Simulation summary

A (112̄0) thin film of tantalum nickel phosphide (TaNi₂P₂) (about 15 Å thick (on the ordered crystal's own axes), with Pt for the outermost Ni) was studied in DFT-LDA, where its E_vac − EF equals 5.20 eV.
the orthorhombic Pu-Pt compound PuPt(001) surface (Cmcm) (8.5 Å film) was studied in DFT (PBEsol), where its magnetization M equals 2.72 μ_B/atom.
tetragonal Sr-La-Ag compound SrLa₄Ag₅ (P4/mmm) was studied in DFT (PBEsol), where its density of states N(E) averaged over approximately EF ± 0.2 eV equals 0.985 states/eV per atom.
Within r2SCAN+D3(BJ)-ATM, monoclinic barium bismuth oxide (Ba₅Bi₂O₂) (C2/m) is found to have a formation energy of -1.88 eV/atom.
Sc3SnO (Pm-3m) was studied in SOGGA, where its density of states N(E) averaged over approximately EF ± 0.4 eV equals 0.958 states/eV per atom.
Within vdW-DF2, Nb2MoGe2 (P4/mbm) is found to have a calculated energy gap of 0.00 eV.
Within r2SCAN meta-GGA, a neutral vacant sulfur site (Va_S) (site 2 of 2) in rhombohedral yttrium manganese zirconium sulfide (Y₂MnZrS₆) (R3) (30-atom cell, from the pure elements) is found to have an energy of formation of 4.53 eV.
hexagonal Ba-Al compound Ba₅Al₆ (P6̄m2) was studied in r2SCAN+D4, where its density of states N(E) averaged over approximately EF ± 0.4 eV equals 0.630 states/eV per atom.
Within HSE06 hybrid DFT, a neutral Ba vacancy in BaGa2O4 (Ama2) (42-atom cell, from the pure elements) is found to have an energy of formation of 9.79 eV.
rhombohedral HfSn₂S₃Se₃ (R3) was studied in PET-MAD-S 1.6+D3(BJ) (machine-learned potential), where its formation energy equals -0.88 eV/atom.
Within r2SCAN+SOC, nitrogen-site carbon (C_N) (site 2 of 4) in hexagonal hafnium zirconium nitride (HfZr₇N₈) (P6̄m2) (12.5% C) is found to have a density of states N(E) averaged over approximately EF ± 0.4 eV of 0.249 states/eV per atom.
BaBi2As (C2/m) was studied in r2SCAN meta-GGA, where its density equals 7.405 g/cm3, its average nearest-neighbor distance equals 2.887 angstrom, its cell length a equals 11.11 angstrom, its unit-cell edge length b equals 8.527 angstrom, its c-axis length equals 6.546 angstrom and its β angle of the conventional unit cell equals 114.2 degrees.
Aluminum-site tungsten (W_Al) in Ti₂AlC MAX phase (1 in 8) was studied in optB88-vdW, where its density of states N(E) averaged over approximately EF ± 0.4 eV equals 0.572 states/eV per atom.
Within r2SCAN+SOC, the (100) surface of BaAl2Sn2 (P4/nmm) (7.6 Å film) is found to have an E_surf of 0.47 J m-2.
Within DFT (PBEsol), the (11-20) surface of BaPtZn (P63/mmc) (4.4 Å film) (remark: doubtful) is found to have an E_vac − EF of 2.58 eV.
Within DD-RSH-CAM, triclinic Pt₂TeSCl₄ (P1) is found to have a calculated energy gap of 2.65 eV.
trigonal Mn-Co-Al compound MnCo₃Al₂ (P3̄m1) was studied in HSE06 hybrid DFT, where its density of states N(E) averaged over approximately EF ± 0.4 eV equals 0.432 states/eV per atom, its electron spin polarization in an energy window around EF equals -31.97 % and its max. atomic spin moment ms equals 3.568 μ_B.
The (001) facet of cubic nickel copper selenide (Ni₄CuSe₈) (F4̄3m) (14.8 Å film) was studied in HSE06 hybrid DFT, where its calculated energy gap equals 0.00 eV.
Within r2SCAN meta-GGA, a neutral vacant gallium site (Va_Ga) in monoclinic hafnium gallium carbide (Hf₅Ga₂C₃) (C2/m) (30-atom cell, from the pure elements) is found to have an energy of formation of 2.92 eV.
A neutral vacant silicon site (Va_Si) (site 1 of 4) in orthorhombic hafnium titanium silicide (HfTiSi₄) (Pmma) (48-atom cell) was studied in r2SCAN+D3(BJ)-ATM, where its density of states N(E) averaged over approximately EF ± 0.4 eV equals 0.236 states/eV per atom.
Within optB88-vdW, a neutral Zr vacancy in Zr2Ta2MoC5 (C2/m) (30-atom cell) is found to have a density of states N(E) averaged over approximately EF ± 0.4 eV of 0.287 states/eV per atom.
TiTe (Pnma) was studied in HSE06 hybrid DFT, where its density of states N(E) averaged over approximately EF ± 0.4 eV equals 0.446 states/eV per atom.
the tetragonal Mg-Y-Ga compound MgY₂Ga₂(100) surface (P4/mbm) (14.6 Å film) was studied in HSE06 hybrid DFT, where its density of states N(E) averaged over approximately EF ± 0.2 eV equals 0.582 states/eV per atom.
CdGeAsP (I212121) was studied in TASK, where its median optical excitation energy equals 4.402 eV.
The (10-10) surface of Ti2TaCu6 (P6/mmm) (12.6 Å film) was studied in SG4, where its density of states N(E) averaged over approximately EF ± 0.2 eV equals 0.927 states/eV per atom.
Within OFR2, arsenic-site tellurium (Te_As) (site 3 of 5) in monoclinic In₆Ga₂As₅Sb₃ (Pm) (1 in 10) (remark: doubtful: it includes the strain energy of another functional's geometry) is found to have a substitution energy of 0.29 eV.
tetragonal Mg-Mn-Rh compound MgMn₂Rh₃ (P4/mmm) was studied in HSE06 hybrid DFT (remark: doubtful: it includes the strain energy of another functional's geometry), where its formation energy equals -0.53 eV/atom.
Within HSE06+D3(BJ), Hf5SSe9 (P3m1) is found to have a calculated widest DOS gap near the Fermi level EF of 1.143 eV and a calculated occupied-unoccupied gap of 1.143 eV.
trigonal La-Ni-In compound LaNiIn (P31m) was studied in HISS, where its density of states N(E) averaged over approximately EF ± 0.4 eV equals 0.541 states/eV per atom.
A neutral vacant silver site (Va_Ag) in monoclinic Ca-Pd-Ag compound Ca₃Pd₇Ag₂ (C2/m) (36-atom cell, from the pure elements) was studied in r2SCAN meta-GGA, where its energy of formation equals 0.78 eV.
The (010) facet of orthorhombic beryllium cadmium selenide (Be₂CdSe₃) (Fdd2) (17.4 Å film) was studied in HSE06 hybrid DFT, where its calculated energy gap equals 3.35 eV.
Within HSE06 hybrid DFT, the (010) facet of monoclinic hafnium selenide (Hf₂Se₃) (C2/c) (5.6 Å film) (remark: doubtful) is found to have a density of states N(E) averaged over approximately EF ± 0.2 eV of 0.512 states/eV per atom.